Simulation summary

Cs2KRbCa4Bi4 (space group I4mm, tetragonal)
functional: WC
remark: doubtful: it includes the strain energy of another functional's geometry
E_mix (ref. CsRbCa2Bi2 and CsKCa2Bi2, both P4mm): 0.064 meV atom⁻¹